At the DFT (r2SCAN) level, monoclinic Na₃KCs₂H₄F₂ in C2, No. 5 shows a mean nearest-neighbour (NN) distance of sodium for a coordination number of 5 of 2.346 Å and a mean nearest-neighbour (NN) distance of potassium for a coordination number of 5 of 2.554 Å. According to DFT (r2SCAN), monoclinic Na₃KRb₂F₆ in C2, No. 5 has a mean nearest-neighbour (NN) distance of sodium for a coordination number of 5 of 2.276 Å and a mean nearest-neighbour (NN) distance of potassium for a coordination number of 5 of 2.481 Å.